Simulation summary

cleavage by aqueous HCl of the Ge–N bond in a GeF3-NHGe(OH)3 cluster modeling the oxidized surface of germanium nitride, associative route in 1 M pre-associated etchant with 3 extra explicit solvent waters by LC-ωPBE-D3(BJ)/SMD//B3LYP-D4 (remark: this method missed its lab check; in ωB97M-V/SMD it lies below a neighboring minimum, so is no barrier from that side) => free energy of the Ge–Cl bond-forming transition state TS1 relative to the isolated reactants at 25 °C 22.4 kJ/mol, relative Gibbs energy of TS4 (hydrogen transfer, 25 °C, separated reactants taken as zero) -53.5 kJ/mol
Si–Ge oxidation by HO2⁻(aq) in SiGe modeled as the Si(GeH3)(OH)2-GeH3 cluster, 2 additional explicit water molecules, 1 M etchant, stepwise oxidation by ωB97M-V/C-PCM//B3LYP-D4 (remark: this method missed its lab check; no saddle was found, so a constrained structure stands in for it) => free energy of the Si–O bond-forming transition state TS1 relative to the isolated reactants at 25 °C 25.0 kJ/mol
hydrolysis of the Si–O bond of Si(OH)3-OH in aqueous solution, +6 explicit H2O, pure H2O, associative by PBE0-D3(BJ)/SMD//B3LYP-D4 (remark: this method missed its lab check; in ωB97M-V/SMD it lies below a neighboring minimum, so is no barrier from that side) => activation free energy ΔG‡ from the isolated reactants to TS1 at 25 °C (H transfer with formation of the Si-O bond) 64.3 kJ/mol
wet-chemical oxidation of the Si-H bond in a SiH(SiH3)2-H cluster representing silicon by aqueous HO2⁻, 1 mol L⁻¹ etchant, stepwise oxidation mechanism, no extra explicit waters by PBE0-D3(BJ)/SMD//B3LYP-D4 (remark: this method missed its lab check; in ωB97M-V/SMD it lies below a neighboring minimum, so is no barrier from that side; with so few waters the separated reactants lie too high, so the etchant seems too reactive) => free energy of the Si–O bond-forming transition state TS1 relative to the isolated reactants at 25 °C 25.6 kJ/mol
aqueous-phase Zr–O bond scission via O-attack of NH2OH on the ZrO2 model cluster Zr(OH)3-OZr(OH)3, 3 additional explicit water molecules, 1 M etchant, pathway in which the metal first binds the incoming group by PBE0-D3(BJ)/SMD//B3LYP-D4 (remark: this method missed its lab check; in ωB97M-V/SMD it lies below a neighboring minimum, so is no barrier from that side; includes the metal's uptake of water; the metal may hold too few waters; forms with a further bridge, which can be much lower, were left out) => activation free energy ΔG‡ from the isolated reactants to TS1 at 25 °C (H transfer with formation of the Zr-O bond) -30.7 kJ/mol
splitting of Sn(OH)3-OSn(OH)3 (SnO2 model cluster) at the Sn–O bond by H2O2 (its O–O bond remaining unbroken) under aqueous conditions, 3 additional explicit water molecules, 1 M etchant, pathway in which the metal first binds the incoming group by LC-ωPBE-D3(BJ)/SMD//B3LYP-D4 (remark: this method missed its lab check; no saddle was found, so a constrained structure stands in for it; includes the metal's uptake of water; the metal may hold too few waters; forms with a further bridge, which can be much lower, were left out) => free energy of the Sn–O bond-forming transition state TS1 relative to the isolated reactants at 25 °C -55.2 kJ/mol
the aqueous cleavage of the Ge-Ge bond of GeH(OH)2-GeH3 (a cluster model of germanium) by water (helped by NH3), 3 further explicit waters, etchant at 1 mol/L, associative path by PBE0-D3(BJ)/SMD//B3LYP-D4 (remark: this method missed its lab check; in ωB97M-V/SMD it lies below a neighboring minimum, so is no barrier from that side) => activation free energy ΔG‡ from the isolated reactants to TS1 at 25 °C (H transfer with formation of the Ge-O bond) 53.6 kJ/mol
aqueous HF cleavage of the Si-O bond of Si(OH)2-O in a Si(OH)2O(SiH2O)3 ring cluster for SiO2, explicit solvation by 3 further H2O, 1 mol dm⁻³ etchant, by an associative mechanism by ωB97M-V/C-PCM//B3LYP-D4 (remark: this method missed its lab check) => ΔG‡(TS1) relative to separated reactants (Si–F formation + 3 H transfers, 25 °C) 71.1 kJ/mol, ΔG for forming the first intermediate, an adduct, from the separate reactants at 25 °C 19.9 kJ/mol, ΔG(separated reactants → H-transfer TS3) at 25 °C 47.1 kJ/mol, Gibbs energy ΔG at 25 °C of the third intermediate (an adduct) referenced to infinitely separated reactants 42.3 kJ/mol